Computed values

Q: What does r2SCAN meta-GGA give for S8Ti3Zr in No. 21 (biaxially strained by -1.5% in the (001) plane)?
A: The cell volume per atom is 20.7 Å3/atom.

Task: estimate the DFT (PBEsol) result for FeB-type TiSi in Pnma (-1.5% biaxial strain in the (010) plane).
Answer: cell volume per atom 14.2 Å3/atom